Crystal, Space group, Case, Method, Remark, Result, measured
LaGa6Si, "P4/mmm, #123", -, hybrid DFT (HSE06), -, lowest zone-centre optic mode frequency (negative when imaginary) 49.96 1/cm, -
AgAlTe2, P-4m2, -, DFT-PBEsol, -, bulk elastic modulus 51 GPa, -
D03 Fe3Ga, "Fm-3m, #225", -, HSE12s, -, "near-Fermi-level density of states (DOS, window half-width ≈ 0.2 eV) 0.228 states/eV per atom; spin polarization around the Fermi energy -10.53 %; largest atomic spin magnetic moment 3.408 μ_B", "ordered moment 1.5 μB (for Fe, 298 K, site A)"
Ga6P2As3Sb, P-4m2, +1% biaxial strain in the (001) plane, SevenNet-0 (machine-learned potential), -, volume per atom 23.7 Å³ per atom, -
V2MoFe, "F-43m, #216", -, DFT (r2SCAN), doubtful, magnetic moment per atom 0.27 μB/atom, -
HfTe, "P-6m2, #187", -, DFT (r2SCAN), -, bulk elastic modulus 109 GPa, -
GaVO4, "Fd-3m, #227", -, r2SCAN+D3(BJ)-ATM, doubtful, CBM effective mass 2.23 mₑ, -
Rh3Ni, "P-6m2, #187", -, hybrid DFT (HSE06), not the ground state; doubtful, calculated bandgap energy 0.00 eV, -
chalcopyrite LiInTe2, -, +0.8% biaxial strain parallel to (110), DFT-PBEsol, -, calculated Eg^dir 1.454 eV, "unstrained LiInTe2 (chalcopyrite, I-42d): band gap 1.46 eV"
ordered LaAlSe1.5S0.5, "Pm, #6", -, mBJ, -, hole effective mass mh* harmonically averaged over directions 0.552 mₑ, -
BeCd4SSe4, "Imm2, #44", -, PET-OMat-S (machine-learned potential), -, enthalpy of formation -0.61 eV atom⁻¹, -
BaInAl, I4/mmm, -, DFT (r2SCAN), -, theoretical density 4.839 g/cm3; ⟨dNN⟩ 3.124 angstrom; a-axis length 4.704 angstrom; lattice parameter c 17.31 angstrom; average distance from the In site to its 4 nearest neighbors 2.943 angstrom, -
K2CdSnS4, "I-4, #82", -, DFT-PBEsol, without LO-TO splitting, ω_max(Γ) 347 1/cm, -
Hg2Zn3Se2Te3, R3m, on the lattice of Cd2Zn3Se2Te3, DFT (r2SCAN), -, calculated bandgap energy 0.00 eV, -
CsKSe, F-43m, -, DFT (r2SCAN), -, volume per atom 44.8 Å³ per atom, -
AlGaSi2O6, P31m, -, DFT (r2SCAN), -, theoretical density 3.640 g/cm3; ⟨dNN⟩ 1.792 angstrom; a-axis length 4.632 angstrom; lattice parameter c 6.111 angstrom; average distance between Ga and its 3 nearest neighbours 1.949 angstrom; average distance between Al and its 3 nearest neighbours 1.806 angstrom, -
Cd7Sn3, "C2/m, #12", -, BEEF-vdW, -, volume per atom 25.6 Å³ per atom, -
SrRuRhP2, I-4m2, -, r2SCAN-L, -, "near-Fermi-level density of states (DOS, window half-width ≈ 0.2 eV) 0.328 states/eV per atom", -
In2Al3GaP4Sb2, "Cm, #8", -, hybrid DFT (HSE06), -, hole effective mass mh* harmonically averaged over directions 0.216 mₑ; ΔH_mix relative to InGa2P2Sb (Cm) and InAl2P2Sb (Cm) 1.086 meV atom⁻¹, -
AgAuBr4, "C2/c, #15", -, rVV10, -, bulk elastic modulus 24 GPa, -
CuCoP, "P4/nmm, #129", -, DFT (r2SCAN), -, "near-Fermi-level density of states (DOS, window half-width ≈ 0.2 eV) 0.595 states/eV per atom; spin polarization around the Fermi energy 34.48 %; largest atomic spin magnetic moment 0.440 μ_B", -
Ta2NbAsSb2, Amm2, -, hybrid DFT (HSE06), -, Debye temperature from elastic constants 355.2 K, -
CaRu2Sb2, I4/mmm, -, hybrid DFT (HSE06), -, volume per atom 21.4 Å³ per atom, -
ordered Ga0.4Al0.6P, "Imm2, #44", same cell size and shape as Ga2Al3As5, hybrid DFT (HSE06), -, calculated bandgap energy 2.47 eV, -